DFT results

Compound  Symmetry  Case  Functional  Maximum long-time d-shell magnetic moment in the paramagnetic phase [Bohr magnetons]  Maximum instantaneous local moment of a d shell [Bohr magnetons]
TiAl2  I41/amd  Mn substituting for Al (next to 6 Al and 6 Ti), 12.5% Mn  PBEsol+DMFT  2.018  2.706
Mn3Ge  I4/mmm  -  PBEsol+DMFT  2.088  2.682